Computed values

Cl/Si(111) (1 ML, one Cl on each top Si), surface Si atom (bonded to 3 Si, and to F of the adsorbate; 1.3 Å below the adsorbate-free surface's top heavy atom) beside reacted XeF2 (split into Xe (with no bond to the surface) and 2 × F (on Si)), surface concentration Γ = 0.87 nm⁻² | PBEsol ΔSCF on r²SCAN+rVV10 geometries (remark: its lab check passed, but had no case like this; other products may be lower) | core-level Si 2p3/2 binding energy (from the vacuum level of the adsorbate-free surface, calibrated to one measured line): 105.81 eV | core-level Si 2p3/2 binding-energy shift (relative to the substrate's own line): 0.68 eV